{"compound": "gaseous Cr(C6H6)", "system": "name: (benzene)chromium", "method": "B2GP-PLYP-D3(BJ)//ωB97X-D3(BJ)", "E_elec(S=2) − E_elec(S=3) [eV]": 0.61}